{"formula": "NaNiF3", "sg": "Pnma", "xc": "r2SCAN+U", "formation energy from the elements [eV per atom]": -2.61}